DFT results

Ba2Pd2Se3S (Pm)
functional: r2SCAN meta-GGA
electron effective mass: 0.49 m_e

Ca3STe2 (P63/mmc)
functional: PBEsol+D3(BJ)
electron effective mass: 0.43 m_e

ordered IrIn0.5Ga0.5 (P4/mmm), (110)-oriented surface, 8.4-Å-thick slab
functional: DFT (PBEsol)
average DOS within approximately ±0.2 eV of the Fermi level: 0.722 states/eV per atom

rubidium strontium tantalum oxide RbSr2TaO5 (Immm)
functional: DFT (PBEsol)
remark: doubtful
hole eff. mass (directional harmonic avg.): 2.567 m_e